Computed values

With r2SCAN, we obtain for La5Pb3O (I4/mcm, No. 140) a net magnetization of 0.11 μB/atom.

Calculations on Sm2HfN3 (Immm) with r2SCAN (remark: 4f moments left out) yield a net magnetization of 0.00 μB/atom.

Calculations on LuAg4Sc3S8 (R3m, No. 160) with r2SCAN yield a net magnetization of 0.00 μB/atom.

With r²SCAN+rVV10, we obtain for GaCl2F (P-1) a net magnetization of 0.00 μB/atom.

Calculations on Na2ScInS4 (P2/m, No. 10) with r2SCAN yield a net magnetization of 0.00 μB/atom.

Calculations on Ag3Bi4AuCr16O56 (I4, No. 79) with r2SCAN yield a net magnetization of 0.00 μB/atom.

Calculations on wulfenite (PbMoO4) (I41/a) with r2SCAN yield a net magnetization of 0.00 μB/atom.

Calculations on CsPd4Te2 (Cmmm) with r2SCAN yield a net magnetization of 0.00 μB/atom.

Calculations on cubic double perovskite barium yttrium niobate with HSE06 yield a net magnetization of 0.00 μB/atom.

With HSE06, we obtain for Y2W3O12 (C2/c) a net magnetization of 0.00 μB/atom.

Calculations on Ti4TcO10 (I4_1/a, No. 88) with r2SCAN yield a net magnetization of 0.00 μB/atom.

With r2SCAN, we obtain for NbPd3 (Pmmn, No. 59) a net magnetization of 0.00 μB/atom.

Calculations on PdPt4Ag5F2 (P-3m1) with r2SCAN (remark: the magnetic order is undecided) yield a net magnetization of 0.04 μB/atom.

With r²SCAN+rVV10, we obtain for Hf4WC4N (I4/m, No. 87) a net magnetization of 0.00 μB/atom.

With r²SCAN+rVV10, we obtain for (CH4)(S8) (Imm2, No. 44) a net magnetization of 0.00 μB/atom.

Calculations on Li4C3 (C2/m, No. 12) with r²SCAN+rVV10 yield a net magnetization of 0.00 μB/atom.

With PBEsol, we obtain for Ti16Ga7C8Cl (P-6m2) a net magnetization of 0.00 μB/atom.

With r2SCAN, we obtain for TiGeAs (P4/nmm, No. 129) a net magnetization of 0.00 μB/atom.

Calculations on Ag3PbRu4O12 (R3m, No. 160) with r2SCAN yield a net magnetization of 0.03 μB/atom.

With HSE06, we obtain for Zn10Ti19O48 (P2/m, No. 10) a net magnetization of 0.00 μB/atom.

With r2SCAN, we obtain for Ag3Zn (P-6m2, No. 187) a net magnetization of 0.00 μB/atom.

Calculations on WMo2Ni3Pd3 (Pmmm, No. 47) with r2SCAN yield a net magnetization of 0.00 μB/atom.

With r2SCAN, we obtain for FeCo5 (Cmmm, No. 65) a net magnetization of 2.07 μB/atom.

Calculations on CaPbN (P4/nmm, No. 129) with r²SCAN+rVV10 yield a net magnetization of 0.00 μB/atom.

With r2SCAN, we obtain for Zr3Si2C2 (P6_3/mmc, No. 194) a net magnetization of 0.00 μB/atom.

With r²SCAN+U, we obtain for La2MgHfO6 (R-3) a net magnetization of 0.00 μB/atom.

With r2SCAN, we obtain for Sr3Cu2F12 (Ia-3d) (remark: the magnetic order is undecided) a net magnetization of 0.00 μB/atom.

With r2SCAN, we obtain for β-FeB (Pnma) a net magnetization of 0.00 μB/atom. When it is measured, the saturation moment per atom is 0.56 μB (extrapolated to 0 K).

With r2SCAN, we obtain for Ca4Cu5Ag (C2/m, No. 12) a net magnetization of 0.00 μB/atom.

With r2SCAN, we obtain for YHf2VO8 (I-42m) a net magnetization of 0.00 μB/atom.

Calculations on Cu2MoTe4 (I-43m, No. 217) with r2SCAN yield a net magnetization of 0.00 μB/atom.

With r2SCAN, we obtain for Ta2FeNiGe2 (I-42d, No. 122) a net magnetization of 0.00 μB/atom.